Calculated properties

Within TM, V5Au7 [C2/m] (remark: doubtful) is found to have a magnetization M of 0.22 μB/atom.
ZrAuIn [#111] was studied in PET-OMAD-S (machine-learned potential), where its Hill shear modulus equals 28.52 GPa, its isotropic Young's modulus in the Voigt–Reuss–Hill (VRH) scheme equals 78.29 GPa, its highest zone-center phonon frequency of the computed cell equals 199.4 cm⁻¹, its total energy with respect to the F-43m-ordered phase equals 237.6 meV/atom, its Voigt-Reuss-Hill Poisson ratio ν_VRH equals 0.373 and its polycrystalline P-wave velocity equals 3.786 km s⁻¹.